Task: estimate the DFT-PBEsol result for nickel impurity at the CSL Σ5 (210)[001] symmetric tilt boundary in fcc copper (area per solute atom of 0.86 nm²) (remark: the same calculation in r2SCAN missed its lab check).
Answer: solute segregation energy to the lowest-energy site from a substitutional site in bulk Cu (negative if bound) 0.01 eV